Calculated properties

Q: What does r2SCAN give for monoclinic lanthanum gallium telluride LaGaTe2(011) surface (#11)?
A: The surface energy is 0.39 J/m2.

Q: What does r2SCAN+rVV10 give for triclinic Au3Ga(NO2)4(NO3)16(1-20) surface (#2)?
A: The surface energy is 0.21 J/m2.

Task: estimate the r2SCAN result for tetragonal tungsten germanide W5Ge3(112) surface (#140).
Answer: surface energy 1.59 J/m2

Task: estimate the r2SCAN result for θ-TaN(30-31) surface (#187).
Answer: surface energy 3.22 J/m2